- cubic LiCdAuSn in F$\bar{4}$3m, no. 216: r²SCAN (remark: doubtful) ⟨v$_F$⟩ 10.82 10⁵ m/s
- NiAs-type MoN in P63/mmc: GGA-PBE ⟨v$_F$⟩ 7.056 10⁵ m/s
- L12 Pt$_3$Zn in Pm$\bar{3}$m, no. 221, uniaxially strained by +3% along [001]: AM05 (remark: doubtful) ⟨v$_F$⟩ 4.064 10⁵ m/s
- cubic MgLiBi in F$\bar{4}$3m, no. 216: GGA-PBE (remark: doubtful) ⟨v$_F$⟩ 6.590 10⁵ m/s